Computed values

- Ag8Al [P-31m], spin-orbit: if heavy: DFT (r2SCAN) resistivity at 300 K of a square wire 8 nm wide in r2SCAN, with any correction for spin-orbit coupling 14.3 μΩ cm
- dicalcium nitride [R-3m]: DFT (r2SCAN) resistivity at 300 K of a square wire 8 nm wide in r2SCAN, with any correction for spin-orbit coupling 26.2 μΩ cm, Drude lifetime of the electrons at 300 K in r2SCAN, with any correction for spin-orbit coupling 62.7 fs, phonon-limited resistivity at 77 K by Ziman's formula in r2SCAN, with any correction for spin-orbit coupling 0.88 μΩ cm, plasma energy in r2SCAN, with any correction for spin-orbit coupling 2.82 eV, rise of the phonon-limited resistivity with temperature at 300 K in r2SCAN, with any correction for spin-orbit coupling 0.410 % per K, ratio of the highest to the lowest resistivity by direction 21.33
- Zr5Se4 [I4/m]: DFT (r2SCAN) resistivity at 300 K of a square wire 8 nm wide in r2SCAN, with any correction for spin-orbit coupling 125.2 μΩ cm, Drude lifetime of the electrons at 300 K in r2SCAN, with any correction for spin-orbit coupling 8.0 fs, phonon-limited resistivity at 77 K by Ziman's formula in r2SCAN, with any correction for spin-orbit coupling 16.12 μΩ cm, plasma energy in r2SCAN, with any correction for spin-orbit coupling 2.47 eV, rise of the phonon-limited resistivity with temperature at 300 K in r2SCAN, with any correction for spin-orbit coupling 0.360 % per K, ratio of the highest to the lowest resistivity by direction 1.08
- Zr3GeN [Cmcm]: DFT (r2SCAN) resistivity at 300 K of a square wire 8 nm wide in r2SCAN, with any correction for spin-orbit coupling 28.6 μΩ cm, Drude lifetime of the electrons at 300 K in r2SCAN, with any correction for spin-orbit coupling 12.6 fs, phonon-limited resistivity at 77 K by Ziman's formula in r2SCAN, with any correction for spin-orbit coupling 4.18 μΩ cm, plasma energy in r2SCAN, with any correction for spin-orbit coupling 3.25 eV, rise of the phonon-limited resistivity with temperature at 300 K 0.393 % per K, ratio of the highest to the lowest resistivity by direction in r2SCAN, with any correction for spin-orbit coupling 4.03
- ordered Zr0.25Ti0.75N [Cmmm]: DFT (r2SCAN) resistivity at 300 K of a square wire 8 nm wide in r2SCAN, with any correction for spin-orbit coupling 25.3 μΩ cm, Drude lifetime of the electrons at 300 K in r2SCAN, with any correction for spin-orbit coupling 4.5 fs, phonon-limited resistivity at 77 K by Ziman's formula in r2SCAN, with any correction for spin-orbit coupling 1.90 μΩ cm, plasma energy in r2SCAN, with any correction for spin-orbit coupling 7.23 eV, rise of the phonon-limited resistivity with temperature at 300 K in r2SCAN, with any correction for spin-orbit coupling 0.420 % per K, ratio of the highest to the lowest resistivity by direction 1.07
- SrCoGe3 [I4mm]: DFT (r2SCAN) resistivity at 300 K of a square wire 8 nm wide in r2SCAN, with any correction for spin-orbit coupling 33.7 μΩ cm, Drude lifetime of the electrons at 300 K in r2SCAN, with any correction for spin-orbit coupling 13.5 fs, phonon-limited resistivity at 77 K by Ziman's formula in r2SCAN, with any correction for spin-orbit coupling 4.40 μΩ cm, plasma energy in r2SCAN, with any correction for spin-orbit coupling 3.66 eV, rise of the phonon-limited resistivity with temperature at 300 K in r2SCAN, with any correction for spin-orbit coupling 0.360 % per K, ratio of the highest to the lowest resistivity by direction in r2SCAN, with any correction for spin-orbit coupling 1.60
- MgSc2S3 [C2/m], spin-orbit: if heavy: DFT (r2SCAN) resistivity at 300 K of a square wire 8 nm wide in r2SCAN, with any correction for spin-orbit coupling 62.7 μΩ cm
- ScTi2N3 [C2/m], spin-orbit: if heavy: DFT (r2SCAN) resistivity at 300 K of a square wire 8 nm wide in r2SCAN, with any correction for spin-orbit coupling 34.3 μΩ cm
- In6Se3S2 [R-3m]: DFT (r2SCAN) resistivity at 300 K of a square wire 8 nm wide in r2SCAN, with any correction for spin-orbit coupling 127.3 μΩ cm, Drude lifetime of the electrons at 300 K in r2SCAN, with any correction for spin-orbit coupling 7.8 fs, phonon-limited resistivity at 77 K by Ziman's formula in r2SCAN, with any correction for spin-orbit coupling 21.28 μΩ cm, plasma energy in r2SCAN 2.42 eV, rise of the phonon-limited resistivity with temperature at 300 K in r2SCAN, with any correction for spin-orbit coupling 0.347 % per K, ratio of the highest to the lowest resistivity by direction in r2SCAN, with any correction for spin-orbit coupling 2.15
- NiZn3 [I4/mmm]: DFT (r2SCAN) resistivity at 300 K of a square wire 8 nm wide in r2SCAN, with any correction for spin-orbit coupling 19.5 μΩ cm, Drude lifetime of the electrons at 300 K in r2SCAN, with any correction for spin-orbit coupling 13.5 fs, phonon-limited resistivity at 77 K by Ziman's formula in r2SCAN, with any correction for spin-orbit coupling 1.64 μΩ cm, plasma energy in r2SCAN, with any correction for spin-orbit coupling 6.39 eV, rise of the phonon-limited resistivity with temperature at 300 K 0.352 % per K, ratio of the highest to the lowest resistivity by direction in r2SCAN, with any correction for spin-orbit coupling 1.63
- PdAsS [P213]: DFT (r2SCAN) resistivity at 300 K of a square wire 8 nm wide in r2SCAN, with any correction for spin-orbit coupling 81.5 μΩ cm, Drude lifetime of the electrons at 300 K in r2SCAN, with any correction for spin-orbit coupling 10.8 fs, phonon-limited resistivity at 77 K by Ziman's formula in r2SCAN, with any correction for spin-orbit coupling 6.41 μΩ cm, plasma energy in r2SCAN 2.96 eV, rise of the phonon-limited resistivity with temperature at 300 K in r2SCAN, with any correction for spin-orbit coupling 0.384 % per K, ratio of the highest to the lowest resistivity by direction in r2SCAN, with any correction for spin-orbit coupling 1.00
- V3N2 [R-3c]: DFT (r2SCAN) resistivity at 300 K of a square wire 8 nm wide in r2SCAN, with any correction for spin-orbit coupling 65.8 μΩ cm, Drude lifetime of the electrons at 300 K 7.69 fs, phonon-limited resistivity at 77 K by Ziman's formula in r2SCAN, with any correction for spin-orbit coupling 4.04 μΩ cm, plasma energy in r2SCAN 3.41 eV, rise of the phonon-limited resistivity with temperature at 300 K in r2SCAN, with any correction for spin-orbit coupling 0.436 % per K, ratio of the highest to the lowest resistivity by direction in r2SCAN, with any correction for spin-orbit coupling 1.05
- lanthanum monogermanide [Cmcm], spin-orbit: if heavy: DFT (r2SCAN) resistivity at 300 K of a square wire 8 nm wide in r2SCAN, with any correction for spin-orbit coupling 57.2 μΩ cm
- Sr4Zn3Ge [Pmm2]: DFT (r2SCAN) resistivity at 300 K of a square wire 8 nm wide in r2SCAN, with any correction for spin-orbit coupling 46.6 μΩ cm, Drude lifetime of the electrons at 300 K in r2SCAN, with any correction for spin-orbit coupling 11.1 fs, phonon-limited resistivity at 77 K by Ziman's formula in r2SCAN, with any correction for spin-orbit coupling 12.82 μΩ cm, plasma energy in r2SCAN, with any correction for spin-orbit coupling 2.69 eV, rise of the phonon-limited resistivity with temperature at 300 K in r2SCAN, with any correction for spin-orbit coupling 0.344 % per K, ratio of the highest to the lowest resistivity by direction in r2SCAN, with any correction for spin-orbit coupling 8.19
- NiSi2 [Fm-3m]: DFT (r2SCAN) resistivity at 300 K of a square wire 8 nm wide in r2SCAN, with any correction for spin-orbit coupling 23.1 μΩ cm, Drude lifetime of the electrons at 300 K in r2SCAN, with any correction for spin-orbit coupling 14.6 fs, phonon-limited resistivity at 77 K by Ziman's formula in r2SCAN, with any correction for spin-orbit coupling 1.43 μΩ cm, plasma energy in r2SCAN, with any correction for spin-orbit coupling 5.36 eV, rise of the phonon-limited resistivity with temperature at 300 K in r2SCAN, with any correction for spin-orbit coupling 0.391 % per K, ratio of the highest to the lowest resistivity by direction 1.00
- Y2ZrN3 [P-3m1]: DFT (r2SCAN) resistivity at 300 K of a square wire 8 nm wide in r2SCAN, with any correction for spin-orbit coupling 36.0 μΩ cm, Drude lifetime of the electrons at 300 K in r2SCAN, with any correction for spin-orbit coupling 10.6 fs, phonon-limited resistivity at 77 K by Ziman's formula in r2SCAN, with any correction for spin-orbit coupling 1.32 μΩ cm, plasma energy in r2SCAN, with any correction for spin-orbit coupling 4.68 eV, rise of the phonon-limited resistivity with temperature at 300 K in r2SCAN, with any correction for spin-orbit coupling 0.464 % per K, ratio of the highest to the lowest resistivity by direction in r2SCAN, with any correction for spin-orbit coupling 1.86
- Ca2Pd2Ga [C2/c]: DFT (r2SCAN) resistivity at 300 K of a square wire 8 nm wide in r2SCAN, with any correction for spin-orbit coupling 36.0 μΩ cm, Drude lifetime of the electrons at 300 K in r2SCAN, with any correction for spin-orbit coupling 31.6 fs, phonon-limited resistivity at 77 K by Ziman's formula in r2SCAN, with any correction for spin-orbit coupling 3.44 μΩ cm, plasma energy in r2SCAN, with any correction for spin-orbit coupling 2.86 eV, rise of the phonon-limited resistivity with temperature at 300 K in r2SCAN, with any correction for spin-orbit coupling 0.352 % per K, ratio of the highest to the lowest resistivity by direction in r2SCAN, with any correction for spin-orbit coupling 3.05
- Nb3B3C [Cmcm]: DFT (r2SCAN) resistivity at 300 K of a square wire 8 nm wide in r2SCAN, with any correction for spin-orbit coupling 39.6 μΩ cm, Drude lifetime of the electrons at 300 K in r2SCAN, with any correction for spin-orbit coupling 9.7 fs, phonon-limited resistivity at 77 K by Ziman's formula in r2SCAN, with any correction for spin-orbit coupling 3.63 μΩ cm, plasma energy in r2SCAN, with any correction for spin-orbit coupling 4.12 eV, rise of the phonon-limited resistivity with temperature at 300 K in r2SCAN, with any correction for spin-orbit coupling 0.412 % per K, ratio of the highest to the lowest resistivity by direction 2.34
- Sc5Ti3N8 [R-3m]: DFT (r2SCAN) resistivity at 300 K of a square wire 8 nm wide in r2SCAN, with any correction for spin-orbit coupling 31.9 μΩ cm, Drude lifetime of the electrons at 300 K in r2SCAN, with any correction for spin-orbit coupling 11.2 fs, phonon-limited resistivity at 77 K by Ziman's formula in r2SCAN, with any correction for spin-orbit coupling 0.78 μΩ cm, plasma energy in r2SCAN, with any correction for spin-orbit coupling 5.25 eV, rise of the phonon-limited resistivity with temperature at 300 K 0.491 % per K, ratio of the highest to the lowest resistivity by direction in r2SCAN, with any correction for spin-orbit coupling 1.03
- Ti4GeN2 [Cmcm]: DFT (r2SCAN) resistivity at 300 K of a square wire 8 nm wide in r2SCAN, with any correction for spin-orbit coupling 37.5 μΩ cm, Drude lifetime of the electrons at 300 K in r2SCAN, with any correction for spin-orbit coupling 13.1 fs, phonon-limited resistivity at 77 K by Ziman's formula in r2SCAN, with any correction for spin-orbit coupling 3.46 μΩ cm, plasma energy in r2SCAN, with any correction for spin-orbit coupling 2.93 eV, rise of the phonon-limited resistivity with temperature at 300 K in r2SCAN, with any correction for spin-orbit coupling 0.431 % per K, ratio of the highest to the lowest resistivity by direction in r2SCAN, with any correction for spin-orbit coupling 2.95
- TiNb2C3 [C2/m]: DFT (r2SCAN) resistivity at 300 K of a square wire 8 nm wide in r2SCAN, with any correction for spin-orbit coupling 34.1 μΩ cm, Drude lifetime of the electrons at 300 K in r2SCAN, with any correction for spin-orbit coupling 6.4 fs, phonon-limited resistivity at 77 K by Ziman's formula in r2SCAN, with any correction for spin-orbit coupling 1.98 μΩ cm, plasma energy in r2SCAN, with any correction for spin-orbit coupling 5.80 eV, rise of the phonon-limited resistivity with temperature at 300 K in r2SCAN, with any correction for spin-orbit coupling 0.446 % per K, ratio of the highest to the lowest resistivity by direction in r2SCAN, with any correction for spin-orbit coupling 1.27
- ordered Zr0.5Ti0.5N [P4/mmm]: DFT (r2SCAN) resistivity at 300 K of a square wire 8 nm wide in r2SCAN, with any correction for spin-orbit coupling 26.9 μΩ cm, Drude lifetime of the electrons at 300 K in r2SCAN, with any correction for spin-orbit coupling 3.2 fs, phonon-limited resistivity at 77 K by Ziman's formula in r2SCAN, with any correction for spin-orbit coupling 3.18 μΩ cm, plasma energy in r2SCAN, with any correction for spin-orbit coupling 7.74 eV, rise of the phonon-limited resistivity with temperature at 300 K in r2SCAN, with any correction for spin-orbit coupling 0.394 % per K, ratio of the highest to the lowest resistivity by direction 1.22
- Ti8C5 [R-3m]: DFT (r2SCAN) resistivity at 300 K of a square wire 8 nm wide in r2SCAN, with any correction for spin-orbit coupling 78.7 μΩ cm, Drude lifetime of the electrons at 300 K in r2SCAN, with any correction for spin-orbit coupling 30.5 fs, phonon-limited resistivity at 77 K by Ziman's formula in r2SCAN, with any correction for spin-orbit coupling 2.32 μΩ cm, plasma energy in r2SCAN, with any correction for spin-orbit coupling 1.92 eV, rise of the phonon-limited resistivity with temperature at 300 K in r2SCAN, with any correction for spin-orbit coupling 0.477 % per K, ratio of the highest to the lowest resistivity by direction in r2SCAN, with any correction for spin-orbit coupling 1.23
- Ti3NbC4 [Pm-3m], spin-orbit: if heavy: DFT (r2SCAN) resistivity at 300 K of a square wire 8 nm wide in r2SCAN, with any correction for spin-orbit coupling 23.1 μΩ cm
- LiYCu2P2 [P-3m1]: DFT (r2SCAN) resistivity at 300 K of a square wire 8 nm wide in r2SCAN, with any correction for spin-orbit coupling 162.8 μΩ cm, Drude lifetime of the electrons at 300 K in r2SCAN, with any correction for spin-orbit coupling 37.3 fs, phonon-limited resistivity at 77 K by Ziman's formula 6.02 μΩ cm, plasma energy in r2SCAN, with any correction for spin-orbit coupling 1.81 eV, rise of the phonon-limited resistivity with temperature at 300 K in r2SCAN, with any correction for spin-orbit coupling 0.373 % per K, ratio of the highest to the lowest resistivity by direction in r2SCAN, with any correction for spin-orbit coupling 1.03
- Zr4BN3 [Pm-3m]: DFT (r2SCAN) resistivity at 300 K of a square wire 8 nm wide in r2SCAN, with any correction for spin-orbit coupling 34.9 μΩ cm, Drude lifetime of the electrons at 300 K in r2SCAN, with any correction for spin-orbit coupling 7.3 fs, phonon-limited resistivity at 77 K by Ziman's formula in r2SCAN, with any correction for spin-orbit coupling 2.11 μΩ cm, plasma energy in r2SCAN, with any correction for spin-orbit coupling 5.38 eV, rise of the phonon-limited resistivity with temperature at 300 K in r2SCAN, with any correction for spin-orbit coupling 0.441 % per K, ratio of the highest to the lowest resistivity by direction 1.00
- Sr2Pd6As5 [I4/mmm]: DFT (r2SCAN) resistivity at 300 K of a square wire 8 nm wide in r2SCAN, with any correction for spin-orbit coupling 62.3 μΩ cm, Drude lifetime of the electrons at 300 K in r2SCAN, with any correction for spin-orbit coupling 5.1 fs, phonon-limited resistivity at 77 K by Ziman's formula in r2SCAN, with any correction for spin-orbit coupling 11.16 μΩ cm, plasma energy in r2SCAN, with any correction for spin-orbit coupling 4.31 eV, rise of the phonon-limited resistivity with temperature at 300 K in r2SCAN, with any correction for spin-orbit coupling 0.343 % per K, ratio of the highest to the lowest resistivity by direction in r2SCAN, with any correction for spin-orbit coupling 1.12
- Zr4CuO2 [Cmcm]: DFT (r2SCAN) resistivity at 300 K of a square wire 8 nm wide in r2SCAN, with any correction for spin-orbit coupling 50.2 μΩ cm, Drude lifetime of the electrons at 300 K in r2SCAN, with any correction for spin-orbit coupling 8.0 fs, phonon-limited resistivity at 77 K by Ziman's formula in r2SCAN, with any correction for spin-orbit coupling 7.57 μΩ cm, plasma energy in r2SCAN, with any correction for spin-orbit coupling 3.34 eV, rise of the phonon-limited resistivity with temperature at 300 K 0.379 % per K, ratio of the highest to the lowest resistivity by direction in r2SCAN, with any correction for spin-orbit coupling 1.98
- Ca2RuGe2 [C2/m]: DFT (r2SCAN) resistivity at 300 K of a square wire 8 nm wide in r2SCAN, with any correction for spin-orbit coupling 54.7 μΩ cm, Drude lifetime of the electrons at 300 K in r2SCAN, with any correction for spin-orbit coupling 11.4 fs, phonon-limited resistivity at 77 K by Ziman's formula in r2SCAN, with any correction for spin-orbit coupling 10.44 μΩ cm, plasma energy in r2SCAN, with any correction for spin-orbit coupling 2.63 eV, rise of the phonon-limited resistivity with temperature at 300 K in r2SCAN, with any correction for spin-orbit coupling 0.358 % per K, ratio of the highest to the lowest resistivity by direction 2.73
- NdMgCu4 [F-43m]: DFT (r2SCAN) resistivity at 300 K of a square wire 8 nm wide in r2SCAN, with any correction for spin-orbit coupling 34.5 μΩ cm, Drude lifetime of the electrons at 300 K in r2SCAN, with any correction for spin-orbit coupling 12.5 fs, phonon-limited resistivity at 77 K by Ziman's formula in r2SCAN, with any correction for spin-orbit coupling 3.60 μΩ cm, plasma energy in r2SCAN, with any correction for spin-orbit coupling 4.43 eV, rise of the phonon-limited resistivity with temperature at 300 K 0.353 % per K, ratio of the highest to the lowest resistivity by direction in r2SCAN, with any correction for spin-orbit coupling 1.00
- Ca4Mg3In [R-3m]: DFT (r2SCAN) resistivity at 300 K of a square wire 8 nm wide in r2SCAN, with any correction for spin-orbit coupling 36.1 μΩ cm, Drude lifetime of the electrons at 300 K in r2SCAN, with any correction for spin-orbit coupling 11.5 fs, phonon-limited resistivity at 77 K by Ziman's formula 3.43 μΩ cm, plasma energy in r2SCAN, with any correction for spin-orbit coupling 4.79 eV, rise of the phonon-limited resistivity with temperature at 300 K in r2SCAN, with any correction for spin-orbit coupling 0.353 % per K, ratio of the highest to the lowest resistivity by direction in r2SCAN, with any correction for spin-orbit coupling 1.05
- Ti4N5 [I4/m]: DFT (r2SCAN) resistivity at 300 K of a square wire 8 nm wide in r2SCAN, with any correction for spin-orbit coupling 79.4 μΩ cm, Drude lifetime of the electrons at 300 K in r2SCAN, with any correction for spin-orbit coupling 4.9 fs, phonon-limited resistivity at 77 K by Ziman's formula 10.97 μΩ cm, plasma energy in r2SCAN, with any correction for spin-orbit coupling 3.56 eV, rise of the phonon-limited resistivity with temperature at 300 K in r2SCAN, with any correction for spin-orbit coupling 0.404 % per K, ratio of the highest to the lowest resistivity by direction in r2SCAN, with any correction for spin-orbit coupling 1.40